Calculated properties

We ran harmonic transition-state theory on rev-vdW-DF2 on the reaction Ru(dmbd)(CO)3* → Ru(dmbd)(CO)2* + CO* on Ru(0001) precovered with 3.8 NH per nm² (1.59 nm² cell, dmbd: 2,3-dimethylbutadiene) (remark: this method missed its lab check on clean surfaces' barriers; may be too fast, as any rise to the separated fragments isn't counted) and found that its log10 of the forward rate coefficient in s⁻¹ at 200 °C is 10.4, its log10 of the forward rate coefficient in s⁻¹ at 300 °C is 10.9, its log10 of the forward rate coefficient in s⁻¹ at 400 °C is 11.3 and its log10 of the reactive sticking coefficient at 300 °C, neglecting site blocking by the layer is 0.0.